When a Li–N defect pair (Li_{Zn}–N_{O}) in wurtzite zinc oxide [P6_3mc] is calculated with hybrid DFT (HSE06) (remark: the host may rearrange around Li_Zn–N_O(+2)), the net spin moment at charge +2 is 2 μ_B.